Computed values

(10-11) Zr2(CN2)N2 surface [P-3m1] by RPBE => NH3 adsorption energy using the revised PBE functional of Hammer, Hansen and Nørskov -0.62 eV